Simulation summary

* Nb$_{3}$SnS$_{6}$ (P6$_{3}$22), vanadium on the Nb site (site 2 of 2), substitution level 1/12: r²SCAN electronic density of states near the Fermi level (within about 0.4 eV) 0.336 states/eV per atom
* ZrTa$_{3}$Ir$_{4}$Si$_{4}$ (Pm), Mo on the Ta site (Mo$_{Ta}$) (next to 6 Ir, 5 Si and 4 Ta), substitution level 1/6: GGA-PBEsol electronic density of states near the Fermi level (within about 0.4 eV) 0.404 states/eV per atom
* Pd$_{4}$AuAl (C2/m), neutral H in an interstitial position (H$_{i}$), 36 atoms/cell: HSE electronic density of states near the Fermi level (within about 0.4 eV) 0.301 states/eV per atom
* Mg$_{2}$TiIr$_{5}$B$_{2}$ (P4/mbm), Pt on the Ir site (Pt$_{Ir}$) (4-fold site), substitution level 1/20: BEEF-vdW electronic density of states near the Fermi level (within about 0.4 eV) 0.218 states/eV per atom
* Co3NiPt4Se16 (P1): GGA-PBEsol electronic density of states near the Fermi level (within about 0.4 eV) 0.378 states/eV per atom
* Rh$_{2}$ZnIn$_{2}$ (P4/mbm), neutral Zn antisite on the In site (Zn$_{In}$), 30 atoms/cell: DFT-LDA electronic density of states near the Fermi level (within about 0.4 eV) 0.402 states/eV per atom
* YIrSi3 (I4mm), As substituting for Si (5-fold site), 1 in 15: r²SCAN electronic density of states near the Fermi level (within about 0.4 eV) 0.277 states/eV per atom
* ScNiAl (P31m), neutral Ni vacancy (V$_{Ni}$) (6-fold site), 27 atoms/cell: r²SCAN electronic density of states near the Fermi level (within about 0.4 eV) 0.612 states/eV per atom
* L12 FePd$_{3}$, Sb on the Fe site (Sb$_{Fe}$), dopant: Sb, 25%: AM05+SOC electronic density of states near the Fermi level (within about 0.4 eV) 1.000 states/eV per atom, net μ$_{spin}$ per cell 12.7 μ_B, max. atomic spin moment m$_{s}$ 3.269 μ_B, largest absolute orbital contribution to an atom's magnetic moment 0.080 μ_B
* Ba$_{2}$HfMoO$_{6}$ (Fm-3m), Cs on the Ba site (Cs$_{Ba}$), substitution level 1/8: r²SCAN electronic density of states near the Fermi level (within about 0.4 eV) 0.277 states/eV per atom, spin polarization near E$_{F}$ 97.31 %, net μ$_{spin}$ per cell 7 μ_B, max. atomic spin moment m$_{s}$ 1.088 μ_B
* IrPd$_{3}$Ge$_{2}$Si$_{2}$ (Pm), As on the Ge site (As$_{Ge}$) (site 2 of 2), dopant: As, 12.5%: optB88-vdW electronic density of states near the Fermi level (within about 0.4 eV) 0.277 states/eV per atom
* PtZn3 (Pm-3m), neutral H interstitial, 32-atom cell: GGA-PBEsol electronic density of states near the Fermi level (within about 0.4 eV) 0.259 states/eV per atom
* ordered La$_{3}$SnTe$_{1.5}$S$_{0.5}$ (P-1), neutral H in an interstitial position (H$_{i}$), 36 atoms/cell: r²SCAN electronic density of states near the Fermi level (within about 0.4 eV) 0.370 states/eV per atom
* Y$_{8}$FeSb$_{3}$Te$_{3}$Se (R-3m): GGA-PBEsol electronic density of states near the Fermi level (within about 0.4 eV) 0.560 states/eV per atom, mixing energy relative to Y$_{8}$FeSb$_{3}$Te$_{4}$ and Y$_{8}$FeSb$_{3}$Se$_{4}$ in the R-3m structure 42.45 meV atom⁻¹
* NaInGe (F-43m), Mg on the Na site (Mg$_{Na}$), substitution level 1/8: r²SCAN+SOC electronic density of states near the Fermi level (within about 0.4 eV) 0.151 states/eV per atom
* ScHfZrZn3 (I4/mmm): r²SCAN+SOC electronic density of states near the Fermi level (within about 0.4 eV) 0.637 states/eV per atom
* Mn$_{3}$Cu$_{4}$Ge$_{2}$ (P-62m), As on the Ge site (As$_{Ge}$), substitution level 1/6: r²SCAN electronic density of states near the Fermi level (within about 0.4 eV) 0.333 states/eV per atom, spin polarization near E$_{F}$ -8.95 %, max. atomic spin moment m$_{s}$ 3.769 μ_B
* IrO2 (P42/mnm): GGA-PBEsol electronic density of states near the Fermi level (within about 0.4 eV) 0.466 states/eV per atom
* W$_{5}$MoIr$_{5}$Cu (Pm), neutral W vacancy (V$_{W}$) (site 1 of 5), 24 atoms/cell: HSE electronic density of states near the Fermi level (within about 0.4 eV) 0.573 states/eV per atom
* Co5Ni3Ag2 (P3m1): optB86b-vdW electronic density of states near the Fermi level (within about 0.4 eV) 1.027 states/eV per atom, spin polarization near E$_{F}$ -64.25 %, max. atomic spin moment m$_{s}$ 1.697 μ_B
* Ca2Cu2AsSb (P-6m2), neutral As interstitial, 24-atom cell: DFT-LDA electronic density of states near the Fermi level (within about 0.4 eV) 0.268 states/eV per atom
* ScFe$_{5}$Ga$_{7}$ (Cm), neutral Sc antisite on the Ga site (Sc$_{Ga}$) (next to 5 Fe, 5 Ga and 2 Sc), 26 atoms/cell: HISS electronic density of states near the Fermi level (within about 0.4 eV) 0.273 states/eV per atom, spin polarization near E$_{F}$ -16.25 %, net μ$_{spin}$ per cell 24.89 μ_B, max. atomic spin moment m$_{s}$ 3.008 μ_B
* Mn$_{2}$CoGe (F-43m), Ta on the Co site (Ta$_{Co}$), substitution level 1/8: r²SCAN+rVV10 electronic density of states near the Fermi level (within about 0.4 eV) 0.421 states/eV per atom, spin polarization near E$_{F}$ 2.58 %, net μ$_{spin}$ per cell 61.92 μ_B, max. atomic spin moment m$_{s}$ 3.705 μ_B
* TiWPt$_{2}$Al$_{4}$ (Pmm2): OFR2 electronic density of states near the Fermi level (within about 0.4 eV) 0.538 states/eV per atom
* Ti$_{2}$C (P-3m1): GGA-PBEsol electronic density of states near the Fermi level (within about 0.4 eV) 0.847 states/eV per atom
* Y$_{3}$PdIn$_{2}$Al$_{3}$ (P31m), neutral Pd antisite on the Y site (Pd$_{Y}$), 27 atoms/cell: r²SCAN+rVV10 electronic density of states near the Fermi level (within about 0.4 eV) 0.391 states/eV per atom
* TaIr (Pmma), Bi substituting for Ir (site 2 of 2), 1 in 12: DFT-LDA electronic density of states near the Fermi level (within about 0.4 eV) 0.728 states/eV per atom
* Nb$_{4}$Mo$_{3}$Ir (Pmmm): BLYP electronic density of states near the Fermi level (within about 0.4 eV) 0.649 states/eV per atom
* Hf$_{5}$Ga$_{2}$C$_{3}$ (C2/m), Si on the C site (Si$_{C}$) (site 2 of 2), substitution level 1/9: GGA-PBEsol electronic density of states near the Fermi level (within about 0.4 eV) 0.305 states/eV per atom
* Cu$_{3}$AsS$_{4}$ (P-43m), P on the Cu site (P$_{Cu}$), substitution level 1/12: vdW-DF3-opt2 electronic density of states near the Fermi level (within about 0.4 eV) 0.349 states/eV per atom
* SrLa$_{2}$InN (P4/mmm), neutral Sr vacancy (V$_{Sr}$), 30 atoms/cell: optB88-vdW electronic density of states near the Fermi level (within about 0.4 eV) 0.636 states/eV per atom
* Mn4ZnGaC2 (P-6m2), neutral C vacancy, 32-atom cell: GGA-PBEsol electronic density of states near the Fermi level (within about 0.4 eV) 0.787 states/eV per atom, spin polarization near E$_{F}$ 5.33 %, net μ$_{spin}$ per cell 27.83 μ_B, max. atomic spin moment m$_{s}$ 1.927 μ_B